Simulation summary

crystal; case; method; remark; shortest pseudocubic lattice parameter [Å]; intermediate edge length of the pseudocubic cell [Å]; largest pseudocubic lattice parameter [Å]
Y-doped polar orthorhombic HfO2 (Pca2₁) with Y on 6.25% of cation sites and charge-compensating vacancies on 1.56% of O sites; epitaxially strained to the (111) plane of the polar phase at +1% biaxial strain, in its own lowest-energy orientation, single Hf30Y2O63 SQS; DFT (r2SCAN); not checked against measurements; 5.068; 5.109; 5.280
tetragonal P42/nmc Hf0.75Zr0.25O2 with Si substituting 6.25% of the cations; σ = 0, single SQS configuration, Hf23Zr7Si2O64; DFT (LDA); "not checked against measurements; the tetragonal cell is distorted, and is tetragonal only on average"; 4.992; 5.007; 5.125
Ca-substituted Pbca Hf0.5Zr0.5O2 (antipolar orthorhombic), Ca/(all cations) = 6.25%, compensating O vacancy site fraction = 3.12%; epitaxially strained to the (111) plane of the polar phase at +2% biaxial strain, in its own lowest-energy orientation, single Hf15Zr15Ca2O62 SQS; DFT (PBEsol); not checked against measurements; 5.061; 5.134; 5.289
vacancy-compensated antipolar Pbca-HfO2 (3.12 cation% La, 3.12 cation% Y, 1.56% of O sites vacant); σ = 0, single SQS configuration, Hf30LaYO63; DFT (PBEsol); not checked against measurements; 5.009; 5.079; 5.238
P21/c Hf0.5Zr0.5O2 with 6.25% of the cations replaced by Sr and 12.5% by Ta; σ = 0, single SQS configuration, Hf13Zr13Ta4Sr2O64; DFT (r2SCAN); not checked against measurements; 5.153; 5.215; 5.319
Er-substituted Pbca ZrO2 (antipolar orthorhombic), Er/(all cations) = 6.25%, compensating O vacancy site fraction = 1.56%; epitaxially strained to the (111) plane of the polar phase at -2% biaxial strain, in its own lowest-energy orientation, single Zr30Er2O63 SQS; DFT (LDA); not checked against measurements; 4.968; 5.025; 5.178
P21/c HfO2 with 9.38% of the cations replaced by La and 9.38% by V; σ = 0, single SQS configuration, Hf26La3V3O64; DFT (PBEsol); not checked against measurements; 5.124; 5.179; 5.351
antipolar orthorhombic (Pbca) HfO2 with La on 6.25% of the cation sites and Nb on 6.25% of the cation sites; clamped to the polar phase's (001) plane at 0% biaxial strain, in its own lowest orientation, one quasi-random Hf28La2Nb2O64 cell; DFT (r2SCAN); not checked against measurements; 5.045; 5.070; 5.276
Sc-doped polar orthorhombic ZrO2 (Pca2₁) with Sc on 12.5% of cation sites and charge-compensating vacancies on 3.12% of O sites; epitaxially strained to the (001) plane of the polar phase at +2% biaxial strain, in its own lowest-energy orientation, single Zr28Sc4O62 SQS; r2SCAN+rVV10; not checked against measurements; 5.008; 5.165; 5.336
t-phase ZrO2 (space group P42/nmc) with 3.12 cation% Ba and 3.12 cation% Mo; σ = 0, single SQS configuration, Zr30BaMoO64; DFT (PBEsol); not checked against measurements; 5.095; 5.109; 5.217
La-substituted Pbca Hf0.5Zr0.5O2 (antipolar orthorhombic), La/(all cations) = 12.5%, compensating O vacancy site fraction = 3.12%; epitaxially strained to the (001) plane of the polar phase at +2% biaxial strain, in its own lowest-energy orientation, single Hf14Zr14La4O62 SQS; r2SCAN+rVV10; not checked against measurements; 5.014; 5.214; 5.393
HfO2 in the polar orthorhombic (Pca2₁) phase with anion-site N (3.12%) and compensating vacancies on 1.56% of the O sites; in-plane lattice fixed to that of the (111)-oriented polar phase under -2% biaxial strain, own lowest-energy orientation, Hf32O61N2 supercell; DFT (LDA); not checked against measurements; 4.954; 4.978; 5.143
P21/c monoclinic Hf0.5Zr0.5O2 with cation-site Sc (6.25%) and anion-site H (3.12%); σ = 0, single SQS configuration, Hf15Zr15Sc2O62H2; DFT (PBEsol); not checked against measurements; 5.116; 5.178; 5.283
P21/c ZrO2 with 6.25% of the cations replaced by Ge and 6.25% by Sn; σ = 0, single SQS configuration, Zr28Ge2Sn2O64; DFT (PBEsol); not checked against measurements; 5.114; 5.144; 5.345
O-deficient nonpolar orthorhombic HfO2 (Pbcn) with uncompensated vacancies on 3.12% of the O sites; in-plane lattice fixed to that of the (001)-oriented polar phase under -2% biaxial strain, own lowest-energy orientation, Hf32O62 supercell; DFT (PBEsol); not checked against measurements; 4.914; 5.123; 5.698
Sc-doped polar orthorhombic Hf0.5Zr0.5O2 (Pca2₁) with Sc on 12.5% of cation sites and charge-compensating vacancies on 3.12% of O sites; epitaxially strained to the (001) plane of the polar phase at +2% biaxial strain, in its own lowest-energy orientation, single Hf14Zr14Sc4O62 SQS; DFT (PBEsol); not checked against measurements; 4.981; 5.138; 5.313
La-doped polar orthorhombic HfO2 (Pca2₁) with La on 6.25% of cation sites and charge-compensating vacancies on 1.56% of O sites; epitaxially strained to the (111) plane of the polar phase at +1% biaxial strain, in its own lowest-energy orientation, single Hf30La2O63 SQS; DFT (LDA); not checked against measurements; 5.024; 5.062; 5.229
Ba-substituted Pbca Hf0.5Zr0.5O2 (antipolar orthorhombic), Ba/(all cations) = 3.12%, compensating O vacancy site fraction = 1.56%; epitaxially strained to the (001) plane of the polar phase at -1% biaxial strain, in its own lowest-energy orientation, single Zr16Hf15BaO63 SQS; DFT (r2SCAN); not checked against measurements; 5.004; 5.137; 5.235
non-polar orthorhombic (Pbcn) HfO2 with Al on 6.25% of the cation sites and Nb on 6.25% of the cation sites; clamped to the polar phase's (001) plane at -2% biaxial strain, in its own lowest orientation, one quasi-random Hf28Al2Nb2O64 cell; DFT (PBEsol); not checked against measurements; 4.881; 5.126; 5.677
Ba-substituted Pbca ZrO2 (antipolar orthorhombic), Ba/(all cations) = 6.25%, compensating O vacancy site fraction = 3.12%; epitaxially strained to the (111) plane of the polar phase at 0% biaxial strain, in its own lowest-energy orientation, single Zr30Ba2O62 SQS; DFT (PBEsol); not checked against measurements; 5.026; 5.144; 5.300
Lu-doped polar orthorhombic HfO2 (Pca2₁) with Lu on 6.25% of cation sites and charge-compensating vacancies on 1.56% of O sites; epitaxially strained to the (111) plane of the polar phase at 0% biaxial strain, in its own lowest-energy orientation, single Hf30Lu2O63 SQS; DFT (LDA); not checked against measurements; 4.987; 5.028; 5.184
antipolar orthorhombic (Pbca) Hf0.5Zr0.5O2 with uncompensated vacancies on 3.12% of the O sites; clamped to the polar phase's (111) plane at +2% biaxial strain, in its own lowest orientation, one quasi-random Hf16Zr16O62 cell; DFT (r2SCAN); not checked against measurements; 5.084; 5.099; 5.295
Gd-doped polar orthorhombic HfO2 (Pca2₁) with Gd on 6.25% of cation sites and charge-compensating vacancies on 1.56% of O sites; epitaxially strained to the (001) plane of the polar phase at -3% biaxial strain, in its own lowest-energy orientation, single Hf30Gd2O63 SQS; DFT (r2SCAN); not checked against measurements; 4.898; 5.109; 5.326
P21/c Hf0.5Zr0.5O2 with 9.38% of the cations replaced by La and 9.38% by P; σ = 0, single SQS configuration, Hf13Zr13La3P3O64; DFT (r2SCAN); not checked against measurements; 5.178; 5.183; 5.471